Simulation summary

formula  space group  system  theory  remark  result
orthorhombic CuGeO3  -  (001) plane strained biaxially by +0.5%  r2SCAN+D3(BJ)  not the ground state  largest Cu–ligand distance in the first coordination shell 1.935 Å; perpendicular strain ε_⊥ along the (001) normal -0.532 %
Cu2CdSiS4  Pmn21  -  r²SCAN  -  largest Cu–ligand distance in the first coordination shell 2.320 Å
Al1 C1 Cl4 Cu1 O1  No. 2  -  r2SCAN+D3(BJ)  -  largest Cu–ligand distance in the first coordination shell 1.801 Å
Ba2 Cu1 Ni1 O4  No. 12  (001) plane strained biaxially by -1%  HSE06  -  largest Cu–ligand distance in the first coordination shell 1.950 Å; perpendicular strain ε_⊥ along the (001) normal 0.623 %
chalcostibite CuSbS2  No. 62  uniaxial strain ∥ [100]: +3%  r²SCAN  -  largest Cu–ligand distance in the first coordination shell 2.316 Å; mean lateral strain ε_lat -0.588 %
Cu2ZnSiS4  Pc  +2.4% biaxial strain in the (100) plane  r²SCAN  -  largest Cu–ligand distance in the first coordination shell 2.361 Å; perpendicular strain ε_⊥ along the (100) normal -2.139 %
BaLaCuO4  I4mm  +3% biaxial strain in the (001) plane  r²SCAN  doubtful: two programs disagree under PBEsol  largest Cu–ligand distance in the first coordination shell 2.130 Å
Ba2CuO3  Immm  -0.5% uniaxial strain along [001]  r²SCAN  -  largest Cu–ligand distance in the first coordination shell 2.061 Å; mean lateral strain ε_lat 0.147 %
Cu1 Ru4 Ta3  No. 47  -  r²SCAN  -  largest Cu–ligand distance in the first coordination shell 3.229 Å
Cu3 Ni3 Sn2  No. 69  (100) plane strained biaxially by -3%  r²SCAN  -  largest Cu–ligand distance in the first coordination shell 2.663 Å; perpendicular strain ε_⊥ along the (100) normal 3.755 %
Ca2 Cu1 O3  No. 71  uniaxial strain ∥ [100]: -1%  r²SCAN  -  largest Cu–ligand distance in the first coordination shell 1.938 Å; mean lateral strain ε_lat 0.112 %